Computed values

According to rev-vdW-DF2, Mo(CO)6 at Si-terminated MoSi2(112) (tetragonal polymorph) precovered by 3.6 N(CH3)2 per nm² (surface cell area 1.65 nm²) has a longest Mo-C bond length within the adsorbate of 2.06 Å and a C-O bond length within the adsorbate of 1.15 Å.